Simulation summary

| Compound | Symmetry | Functional | Average distance from the Mg site to its first coordination shell [angstrom] |
|---|---|---|---|
| Cd₅Mg₂STe₆ | Cm, no. 8 | r²SCAN | 2.717 |